Computed values

1. hydroxylated α-cristobalite SiO2(101) (single silanols, 4.9 OH/nm²), C atom (in C6H17HfN2O2; bonded to 3 H and C; one of 2 alike) of the adsorbed product of the step O-Hf(NEtMe)3* + H2O2 → O-Hf(NEtMe)2(OOH)* + HNEtMe (earlier: Hf(NEtMe)4 binds at O-H and loses NEtMe as HNEtMe), adsorbed at a surface density of 0.61 × 10¹⁴ per cm²: PBEsol ΔSCF on r2SCAN+rVV10 geometries (remark: not checked against measurements; the product may have lower forms) core-level C 1s binding-energy shift (relative to C bonded to 3 H and C in gaseous Hf(NEtMe)4) -0.38 eV